DFT results

C1 N3 Ti1 V3 (Pm-3m) by DFT (PBEsol) (remark: doubtful) -> resistivity ρ at 300 K 46.9 uOhm cm
Mg6In2N (Fm-3m) by hybrid DFT (HSE06) (remark: without LO-TO splitting) -> maximum zone-center phonon frequency (no LO-TO splitting) 433 1/cm
As1 In1 Li1 (P-3m1) by PBEsol+D3(BJ) -> cell volume per atom 21.9 A^3/atom
Ca3 Mg1 (P-6m2) by LDA (VWN) (remark: doubtful) -> average electron speed at the Fermi level 2.618 10⁵ m/s
P1 Ru2 Si1 Y1 (I4mm) by DFT (PBEsol) (remark: without LO-TO splitting) -> maximum zone-center phonon frequency (no LO-TO splitting) 433 1/cm
NbMoS3Se (P3m1), -0.75% uniaxial strain along [11-20] by rVV10 -> near-Fermi-level density of states (DOS, window half-width ≈ 0.2 eV) 0.522 states/eV per atom, E_strain 0.520 meV/atom, σ_uniaxial (tensile > 0) -1.180 GPa
L10 PtPd, lattice parameters set to MnPd values by mBEEF -> near-Fermi-level density of states (DOS, window half-width ≈ 0.4 eV) 1.091 states/eV per atom
Rb4K4SeS3 (Pm) by DFT (r2SCAN) -> cell volume per atom 33.4 A^3/atom